DFT results

At the r2SCAN+rVV10 level, the reaction P-O + HCl → P-Cl + H-O of one molecule with one P-O bond in phosphosilicate glass (PSG) with P:Si = 1:8 (Si32P4O74 model) (at one 1.58 Å bond picked for a low product, with the attacked P bonded to 4 O, and the leaving O to 1 P and 1 Si at an angle of 143° to the bond, in the product) (remark: the glass is a bond-switching model) shows a Bader charge of the attacked P of 3.56 e, a Bader charge of the leaving O of -1.48 e, a Bader charge of the molecule's Cl of -0.61 e and a Bader charge of the transferred H of 0.68 e.

At the r2SCAN+rVV10 level, the reaction P=O + HF → P(F)-OH of one molecule with one P=O bond in B- and P-doped silica glass with B:P:Si = 3:2:14 (simulated as Si28B6P4O75) (at one 1.46 Å bond picked for a low transition state and for a low product, with the attacked P bonded to 4 O, and the double bond's O to 1 P, before the molecule comes) (remark: the glass is a bond-switching model) shows a Bader charge of the attacked P of 3.74 e and a Bader charge of the double bond's O of -1.46 e.